First-principles data

At the PBEsol level, the Ni-Al compound Ni₃Al₄ (space group C2/m, #12) shows a DOS near EF (about ±0.2 eV) of 0.499 states/eV per atom.
According to rev-vdW-DF2, TaMoS3Se (space group P3m1) (+3% biaxial strain in the (0001) plane, other dimensions held) has a DOS near EF (about ±0.2 eV) of 0.441 states/eV per atom, an elastic strain energy of 26.34 meV/atom and an average in-plane stress (tensile positive) of 6.761 GPa.
At the LDA (VWN) level, NbWS₃Te (space group P3m1, #156) (on the lattice of NbVS3Te) shows a DOS near EF (about ±0.2 eV) of 0.465 states/eV per atom.
According to PBE, gadolinium titanium carbide (Gd₃TiC) (space group Pm-3m, #221) has a DOS near EF (about ±0.2 eV) of 1.118 states/eV per atom, a near-EF spin polarization of 16.20 % and a largest atomic spin magnetic moment of 6.982 μ_B.
At the PBEsol level, the Sr-Fe-Pt compound SrFePt (space group Imma, #74) (-1.2% uniaxial strain along [100]) shows a DOS near EF (about ±0.2 eV) of 0.758 states/eV per atom, a near-EF spin polarization of -47.61 %, a largest atomic spin magnetic moment of 2.615 μ_B, an elastic strain energy of 0.787 meV/atom and a uniaxial stress (+ tensile, − compressive) of -1.295 GPa.
At the PBEsol level, rhombohedral antimony (+2% biaxial strain in the (0001) plane) (remark: doubtful) shows a DOS near EF (about ±0.2 eV) of 0.087 states/eV per atom.
According to PBE, NiAs-type molybdenum mononitride (at 10 GPa) has a DOS near EF (about ±0.2 eV) of 0.468 states/eV per atom and an average vF of 6.946 10⁵ m/s.
At the PBEsol level, ruthenium cobalt silicide (RuCoSi₂) (space group P2₁, #4) shows a DOS near EF (about ±0.2 eV) of 0.567 states/eV per atom, a near-EF spin polarization of -13.13 % and a largest atomic spin magnetic moment of 0.591 μ_B.